Computed values

HSE06 ΔSCF on r²SCAN geometries run on amorphous In-Ga-Zn oxide (In:Ga:Zn = 1:4:1), O atom (neighbours Ga at 1.87 Å (which has 5 O), In at 2.06 Å (5 O), In at 2.13 Å (6 O); 2.66 Å from the defect) at an O vacancy holding one H (charge -1; as H on metal; the missing O was bonded to 2 Ga and 1 Zn; nearest metals Zn at 1.6 Å, Ga at 1.7 Å, Ga at 1.9 Å, Ga at 3.2 Å and Ga at 3.2 Å) (remark: not checked against measurements; a learned potential made the glass; metals trap two of the electrons, and in HSE06 such forms are almost never as stable as charge +1; without the cell's charged background, about 0.2 eV higher per unit of positive charge) finished: ΔEB(O 1s) with respect to the pristine-film O average = -0.74 eV
r²SCAN ΔSCF run on amorphous indium zinc oxide with an atomic In:Zn ratio of 1:1, O atom (neighbours Zn at 2.02 Å (which has 4 O), In at 2.12 Å (5 O), In at 2.16 Å (5 O), Zn at 2.26 Å (4 O); 1.61 Å from the defect) at an O vacancy (charge +2; the missing O was bonded to 2 In and 2 Zn; nearest metals Zn at 2.1 Å, Zn at 2.2 Å, In at 2.3 Å, In at 2.8 Å and In at 3.3 Å) (remark: not checked against measurements; a learned potential made the glass; without the cell's charged background, about 0.2 eV higher per unit of positive charge) finished: ΔEB(O 1s) with respect to the pristine-film O average = 0.97 eV